Computed values

[SevenNet-l3i5+D3(BJ) (machine-learned potential)] Cs2NaScF6 (Fm-3m): cell volume per atom = 18 Å³ per atom
[PBEsol] Mo3CrN4 (P-3m1), vanadium at the chromium position, 1/4 substitution (remark: doubtful): lattice parameter a = 2.810 Å, unit cell dimension c = 10.99 Å, ⟨d⟩ from the doped site to its 6 NNs = 2.069 Å, ΔV/V (per-atom volumes) = 0.306 %